PET-OMat-S (machine-learned potential) predicts that C54 titanium digermanide has a formation energy from the elements of -0.43 eV atom⁻¹.

r2SCAN+D3(BJ) gives triarsenic acid (H5As3O10) (No. 2) a formation energy from the elements of -1.21 eV atom⁻¹. Experiment gives (As2O5)3(H2O)5 (phase not stated) a formation enthalpy of -1007.5 kcal/mol (298 K).

GGA-PBE gives Ni3AgZn4 (Cmmm) (remark: doubtful: it includes the strain energy of another functional's geometry) a formation energy from the elements of -0.16 eV atom⁻¹.

revPBE gives Ti3PbBa2O9 (No. 156) a formation energy from the elements of -2.78 eV atom⁻¹.

SevenNet-0 (machine-learned potential) predicts that Al4BP5 (No. 8) has a formation energy from the elements of -0.48 eV atom⁻¹.

optB88-vdW predicts that a sheet of TiPBr (Pmmn) (1 layer) (remark: doubtful: it includes the strain energy of another functional's geometry) has a formation energy from the elements of -1.05 eV atom⁻¹.

PET-OMat-S+D3(BJ) (machine-learned potential) gives CdHgSb2S4Cl2 (Pmn21) a formation energy from the elements of -0.63 eV atom⁻¹.

PBE+D3(BJ) predicts that Hf3TaS3Se5 (Pm) has a formation energy from the elements of -1.32 eV atom⁻¹.

SevenNet-l3i5 (machine-learned potential) predicts that Li2TaNbO6 (R3) has a formation energy from the elements of -2.59 eV atom⁻¹.

PET-OMat-S+D3(BJ) (machine-learned potential) predicts that In3ScY2N6 (No. 5) has a formation energy from the elements of -0.92 eV atom⁻¹.

GGA-PBEsol predicts that AlGaIn2N4 (No. 6) (remark: doubtful: it includes the strain energy of another functional's geometry) has a formation energy from the elements of -0.41 eV atom⁻¹.

SevenNet-l3i5 (machine-learned potential) predicts that Li2ZnSi3 (P3m1) has a formation energy from the elements of -0.12 eV atom⁻¹.

GGA-PBE predicts that B4PN3 (P-43m) has a formation energy from the elements of -0.53 eV atom⁻¹.

SCAN gives chalcopyrite cadmium germanium arsenide (remark: doubtful: it includes the strain energy of another functional's geometry) a formation energy from the elements of -0.12 eV atom⁻¹. Measurements on it find a formation enthalpy of -64.8 kJ/mol.

GGA-PBEsol predicts that Ga3AlO6 (No. 146) has a formation energy from the elements of -2.21 eV atom⁻¹.

revPBE gives Al3YN4 (No. 139) (remark: doubtful: it includes the strain energy of another functional's geometry) a formation energy from the elements of -0.88 eV atom⁻¹.